DFT results

1. homogeneous gas reaction in which AlH(CH₃)₂ and SiH₂Cl₂ swap ligands to yield AlH(CH₃)Cl and SiH₂ClCH₃: ωB97M-V//ωB97X-D3(BJ) Eckart tunneling factor at the highest transition state (100 °C) 1, Eckart tunneling factor at the highest transition state (200 °C) 1, Eckart tunneling factor at the highest transition state (300 °C) 1, Eckart tunneling factor at the highest transition state (400 °C) 1
2. gas-phase reaction SiCl3(CH2CH2CH3) + Si(OCH3)(OSiH3)3 → Si(OSiH3)3(OSiCl2(CH2CH2CH3)) + CH3Cl, second reactant: a molecular model of a methoxy group; surface modeled: silica: ωB97M-V//ωB97X-D3(BJ) Eckart tunneling factor at the highest transition state (100 °C) 1.2, Eckart tunneling factor at the highest transition state (200 °C) 1.1, Eckart tunneling factor at the highest transition state (300 °C) 1.1, Eckart tunneling factor at the highest transition state (400 °C) 1.1
3. gas-phase reaction HCl + cyclo[OSiH2OSiH2OSiH2OSiH2] → HOSiH2OSiH2OSiH2OSiH2Cl, second reactant: a molecular model of a siloxane ring of four Si; surface modeled: silica: ωB97M-V//ωB97X-D3(BJ) Eckart tunneling factor at the highest transition state (100 °C) 1, Eckart tunneling factor at the highest transition state (200 °C) 1, Eckart tunneling factor at the highest transition state (300 °C) 1, Eckart tunneling factor at the highest transition state (400 °C) 1
4. the gas-phase reaction MoO2Br2 + Si(OCH3)(OSiH3)3 → MoO2(OSi(OSiH3)3)Br + CH3Br, second reactant: a molecular model of a methoxy group; surface modeled: silica: ωB97M-V//ωB97X-D3(BJ) Eckart tunneling factor at the highest transition state (100 °C) 1.2, Eckart tunneling factor at the highest transition state (200 °C) 1.1, Eckart tunneling factor at the highest transition state (300 °C) 1.1, Eckart tunneling factor at the highest transition state (400 °C) 1.1
5. gas-phase reaction Si(OCH3)3(CH2CH2CH3) + Si(NH2)4 → Si(NH2)3(NHSi(OCH3)2(CH2CH2CH3)) + CH3OH, second reactant: a molecular model of an amino group; surface modeled: silicon nitride: ωB97M-V//ωB97X-D3(BJ) Eckart tunneling factor at the highest transition state (100 °C) 2.5, Eckart tunneling factor at the highest transition state (200 °C) 1.7, Eckart tunneling factor at the highest transition state (300 °C) 1.4, Eckart tunneling factor at the highest transition state (400 °C) 1.3
6. gas-phase reaction MoH2Cp2 + cyclo[OSiH2OSiH2OSiH2] → MoH(OSiH2OSiH2OSiH3)Cp2, second reactant: a molecular model of a siloxane ring of three Si; surface modeled: silica: ωB97M-V//ωB97X-D3(BJ) Eckart tunneling factor at the highest transition state (100 °C) 1.1, Eckart tunneling factor at the highest transition state (200 °C) 1.1, Eckart tunneling factor at the highest transition state (300 °C) 1.1, Eckart tunneling factor at the highest transition state (400 °C) 1
7. gas-phase oxidative addition of SiH₂Cl₂ to Rh(CH₂CHCH₂)(CO)₂ to form RhH(CH₂CHCH₂)(SiHCl₂)(CO)₂: ωB97M-V//ωB97X-D3(BJ) Eckart tunneling factor at the highest transition state (100 °C) 1, Eckart tunneling factor at the highest transition state (200 °C) 1, Eckart tunneling factor at the highest transition state (300 °C) 1, Eckart tunneling factor at the highest transition state (400 °C) 1
8. homogeneous gas reaction in which TiF₄ and Si₂H₆ swap ligands to yield TiHF₃ and SiH₃SiH₂F: ωB97M-V//ωB97X-D3(BJ) Eckart tunneling factor at the highest transition state (100 °C) 1, Eckart tunneling factor at the highest transition state (200 °C) 1, Eckart tunneling factor at the highest transition state (300 °C) 1, Eckart tunneling factor at the highest transition state (400 °C) 1